Simulation summary

LDA run on HfO₂ (polar orthorhombic Pca2₁) doped with Dy on 6.25% of the cation sublattice and charge-balanced by vacancies on 1.56% of O sites, stress-free, one quasi-random Hf30Dy2O63 cell, uniform polarization reversal with oxygen crossing the cation planes, through Pbcm (remark: not checked against measurements) finished: energy barrier to polarisation reversal, ΔE_b = 160.7 meV per formula unit, energy of the switched state relative to the initial state, with the dopant sites unchanged = 2.9 meV per formula unit, ferroelectric polarization P_s along c, half of the total reversal 2P_s = 66.8 μC cm⁻²
transition-state theory on HSE06-D3(BJ)//r2SCAN+rVV10 run on amorphous MoO3 with 4.1 OH per nm² (a model of molybdenum's native oxide), reaction O-H* + MoCl5 → O-MoCl4* + HCl at a full inhibitor layer of 3-hexyne (bound by hexyne + H* → C6H11*; 2.7 per nm²), 1.46 nm² cell, gas at 10 Pa (remark: not checked against measurements; a higher saddle may lie on the way; from a constrained structure, not a true saddle; one patch of a glass that a learned potential made; the products lie above the transition state; the separated products may be too high; with estimated vibrations) finished: lg(r_net / s⁻¹) per site, competing pathways excluded, T = 250 °C = -2.0, lg(r_net / s⁻¹) per site, competing pathways excluded, T = 400 °C = -1.7, lg(r_net / s⁻¹) per site, competing pathways excluded, T = 550 °C = -1.4
HSE06 + transition-state theory with a kT/h prefactor run on near-interfacial V_O in an amorphous HfO₂/Al₂O₃ bilayer, both layers amorphous, 0.1 Å into the amorphous Al2O3 from interface 1, total charge +1, reaction: H in the O vacancy → the vacancy + H on a nearby anion (remark: one path at one site in one model; not checked against measurements) finished: log10(k_forward [s⁻¹]), ZPE included, at 125 °C = -12.6, log10(k_forward [s⁻¹]), ZPE included, at 400 °C = -2.0
PBEsol + Landauer transport run on the bcc W(110) / 1 atomic plane of bcc Ta(110) / bcc W(110) junction, listed from the bottom up, strained by up to 2.7%, close-packed rows parallel (remark: the same calculation in r2SCAN missed its lab check on sharp joins of pure metals; an idealized interface) finished: Sharvin-corrected specific resistance = 0.706 fΩ m², ⟨R⟩, average electron reflection probability = 38.0 %, Landauer–Büttiker conductance per unit area = 0.5382 ×10¹⁵ S/m²
rev-vdW-DF2 run on CH₂CHCH adsorbed on the Al-terminated RuAl(100) surface finished: d(C_ads–Al_surf), shortest = 2.07 Å, r(C–H) within the adsorbate = 1.10 Å, r_max(C–C), adsorbate-internal bonds = 1.47 Å
scalar-relativistic r2SCAN run on isolated neutral Se–La atom pair, lowest electronic state found, spin-unrestricted finished: expectation value of the S² operator with the atoms 0.3 Å apart = 0.75, expectation value of the S² operator with the atoms 0.35 Å apart = 0.75, expectation value of the S² operator with the atoms 0.4 Å apart = 0.75, expectation value of the S² operator with the atoms 0.45 Å apart = 0.77, expectation value of the S² operator with the atoms 0.5 Å apart = 0.75, expectation value of the S² operator with the atoms 0.6 Å apart = 8.77
HSE06-D3(BJ) on r2SCAN+rVV10 geometries run on parallel bilayer of BN midway between Ab Bc and Ab Ca stacking, at +4% biaxial strain, sites lettered from the bottom, anions in capitals (remark: not checked against measurements; sensitive to the layer spacing, which this method didn't relax) finished: energy relative to Ab Bc stacking = 4.16 meV per unit cell
r2SCAN on HSE06 geometries run on wurtzite GaN (space group P6₃mc, hexagonal), point defect Mn_Ga, charge +2, spin 1, about C3v symmetry, nucleus: Ga with 4 N at 1.93 to 2.04 Å, 3.21 Å from the atom with the most spin, mean of 3 alike (remark: the isotropic part lacks core polarization; in a test radical the isotropic part was over 25% off the all-electron value) finished: isotropic hyperfine parameter a(⁶⁹Ga) = 21.2 MHz, b(⁶⁹Ga) (axial hf term, A∥ = a + 2b) = 2.07 MHz
r2SCAN run on a-InGaZnO₄, Zn atom (bonded to 4 O; 3.67 Å from the defect) at interstitial H (charge -1; as H on metal; nearest metals Zn at 1.7 Å, Ga at 1.7 Å, Zn at 2.7 Å, Ga at 3.2 Å and Ga at 3.2 Å) (remark: not checked against measurements; a learned potential made the glass; usually not the lowest form at this charge; without the cell's charged background, about 0.2 eV higher per unit of positive charge; with the core hole its sign may differ) finished: initial-state Zn 1s core-level binding energy shift relative to the Zn average in the defect-free film = 0.08 eV, Zn 1s BE shift (initial state only, same atom, defective minus pristine) = -0.43 eV
r2SCAN run on ZnS (space group P6₃mc, hexagonal), extrinsic stacking fault (ESF) on (0001), repeated every 53 Å (remark: not checked against measurements; a shift away from the gap comes only from the repetition) finished: calculated narrowing of the energy gap E_g = 0.019 eV, ΔE_VBM (E_VBM minus that of the perfect crystal) = -0.001 eV, conduction band offset relative to the perfect crystal (positive upward) = -0.020 eV
optB86b-vdW run on 3-layer stack of α-In2Se3 (fourfold side down) in AbBcA BcCaB CaAbC stacking, sites lettered from the bottom, anions in capitals (remark: not checked against measurements; rough, as the gap is nearly or fully closed) finished: average electrostatic potential at the atoms of layer 2 relative to those of layer 1 (layers numbered from the bottom) = -661.1 mV, average electrostatic potential at the atoms of layer 3 relative to those of layer 2 (layers numbered from the bottom) = -625.3 mV
HSE06 on r2SCAN geometries run on non-crystalline In–Ga–Zn oxide with [In]:[Ga]:[Zn] = 5:1:3, H atom (neighbours Zn at 1.72 Å (which has 4 O), In at 1.97 Å (5 O); nearest O at 2.50 and 2.63 Å) at interstitial H (charge -1; as H on metal; nearest metals Zn at 1.7 Å, In at 2.0 Å, In at 3.0 Å, Zn at 3.1 Å and In at 3.5 Å) (remark: such values missed their lab check, which had only other elements; a learned potential made the glass; usually not the lowest form at this charge) finished: nuclear quadrupole coupling constant C_Q of ²H = 0.040 MHz, electric field gradient asymmetry parameter = 0.78
PBE0-D3(BJ)//ωB97X-D3(BJ) run on gas-phase ion-pair formation e⁻ + Htriaz → (CH3)2CHNHNNC(CH3)2⁺ + H⁻ + e⁻, parent molecule: 1,3-diisopropyltriazene (remark: not checked against measurements) finished: reaction threshold energy from thermochemistry at 0 K = 8.56 eV
HSE06 on r2SCAN geometries run on non-crystalline In–Ga–Zn oxide with [In]:[Ga]:[Zn] = 4:2:3, O atom (bonded to 1 In, 1 Ga and 2 Zn at 1.87 to 2.20 Å), defect-free, quenched sample 4 (remark: such values missed their lab check; a learned potential made the glass; the sign means little, as η is near 1) finished: nuclear quadrupole coupling constant C_Q of ¹⁷O = 2.22 MHz
PBE0-D3(BJ)//ωB97X-D3(BJ) run on the gas-phase abstraction Pt(MeCp)(CH3)3 + CH3 → Pt(cyclo[C(CH2)CHCHCHCH])(CH3)3 + CH4 (remark: the same calculation in ωB97M-V missed its lab check on transition metals' reaction enthalpies) finished: molar reaction enthalpy Δ_rH at T = 298 K = -56.4 kJ/mol
ωB97M-V//ωB97X-D3(BJ) run on H atom elimination from C₃H₆ upon gas-phase electron capture to leave the CH₃CHCH⁻ anion, parent molecule: propene (remark: not checked against measurements) finished: reaction threshold energy from thermochemistry at 0 K = 3.97 eV
r2SCAN run on L12 Sn₃La (remark: not checked against measurements; the lattice has imaginary phonons at 295 K in one or more functionals) finished: Sn d-state weight in the summed PDOS at E_F = 2 %
LC-ωPBE-D3(BJ)/SMD//B3LYP-D4 run on aqueous cleavage of the Si-O bond of SiH2(SiH3)-OH (a cluster model of silicon) by F⁻, 3 further explicit waters, etchant at 1 mol/L, associative path (remark: this method missed its lab check; no saddle was found, so a constrained structure stands in for it) finished: G_rel of the 1st TS (forming Si–F bond, 25 °C, zero at separated reactants) = 50.0 kJ/mol, ΔG‡ of the second TS (Si–O scission with H transfer, 25 °C) measured from the separated reactants = 86.9 kJ/mol
r2SCAN+rVV10 run on initially clean anatase TiO₂(101) after substitution of 3.4 O atoms per nm², each by 2 Br, 1.16 nm² cell finished: number of broken back bonds per cell = 0.0
PBE0-D3(BJ)//ωB97X-D3(BJ) run on electron-attachment-induced cleavage of vapor-phase MoO₂Cl(NH₂) into neutral MoO₂(NH₂) and the atomic chlorine anion (remark: not checked against measurements) finished: reaction threshold energy from thermochemistry at 0 K = 0.76 eV
r2SCAN run on AlN (wurtzite), Sc content 16.7% of cation sites, (0001) film at +2% biaxial strain, one quasi-random Al40Sc8N48 cell (remark: not checked against measurements) finished: longitudinal bulk acoustic wave velocity along the c axis, open circuit = 9.48 km/s
rev-vdW-DF2 run on SiHN(C(CH₃)(NCH₃))(CH₃) adsorbate on the Ru(0001) slab finished: r(Si–H) within the adsorbate = 1.51 Å
r2SCAN on r2SCAN+rVV10 geometries run on m-Hf₀.₅Zr₀.₅O₂ (011) slab in vacuum (P21/c, 8 cation layers), Hf and Zr in alternate planes, with 1 H2O taken up on each face per 38 Å² cell (remark: the same calculation in r2SCAN+rVV10 missed its lab check) finished: surface formation energy (mean of both faces, relative to the crystal and free H2O at 0 K) = 0.71 J/m2, adsorption energy per H₂O relative to the bare film (negative if favorable) = -2.233 eV
ωB97M-V//ωB97X-D3(BJ) run on the gas-phase dissociation InH2Cl → InHCl + H (remark: not checked against measurements) finished: BDE at 0 K = 2.96 eV